Computed values

When Sc2VO5 (P1) is calculated with r2SCAN+U, the K0 is 183 GPa.